r2SCAN ΔSCF on r2SCAN+rVV10 geometries predicts that an F atom (in F4S, which has no bond to the surface; bonded to S; one of 2 alike) of reacted SF6 (split into F4S (with no bond to the surface) and 2 × F (on Si)) on (100) surface of Si0.5Ge0.5 with each dimer capped by OH at silicon and H at germanium, the groups alternating sides along the row (0.82 nm⁻² coverage) (remark: not checked against measurements; one random arrangement of the alloy; other products may be lower) has an initial-state component of the F 1s binding energy shift with respect to F bound to S in gaseous SF6 of 0.11 eV.